Simulation summary

At the optB88-vdW level, a thin (001)-oriented layer of TaC (approx. thickness 11 Å, V instead of the outermost Ta) shows a theoretical band-gap energy of 0.00 eV.
At the HSEsol level, the (11-20) rhombohedral ordered SnSe0.5Te0.5 surface [R-3m, No. 166] (d_slab = 4.3 Å) shows a theoretical band-gap energy of 1.59 eV.
According to RPBE, monoclinic Pt3NiSi4 [Pm, No. 6] has a theoretical band-gap energy of 0.00 eV.
According to HSE, an isolated sheet of Bi2Sb2S3Te3 has a theoretical band-gap energy of 1.38 eV.
At the GGA-PBE level, the (11-20) rhombohedral W6Mo surface [R-3, No. 148] (d_slab = 17.9 Å) shows a theoretical band-gap energy of 0.00 eV.
At the HSE06@PBE level, the (010) surface of Ta2O5 [Cmmm] (19.3 Å film) shows a theoretical band-gap energy of 2.82 eV. Experiment gives bulk Ta2O5 (phase not stated) a band gap of 4.0 eV.
At the rev-vdW-DF2 level, the (100) tetragonal Tl2AlInSe4 surface [I-42m, No. 121] (d_slab = 4.0 Å) shows a theoretical band-gap energy of 1.06 eV.
According to GGA-PBE, the (110) surface of zinc-blende InSb [F-43m] (11.7 Å film) has a theoretical band-gap energy of 0.51 eV. In the lab, bulk InSb (zincblende, F-43m) shows a band gap of 0.17 eV (300 K).